Computed values

When a Mg_Ba center in rhombohedral BaTiO3 is calculated with r2SCAN, the dNN(Mg–O) at q = +2 is 2.04 Å, the displacement of Mg from the lattice site in charge state +2 is 0.81 Å, the dNN(Mg–O) at q = 0 is 2.06 Å and the displacement of Mg from the lattice site in charge state 0 is 1.02 Å.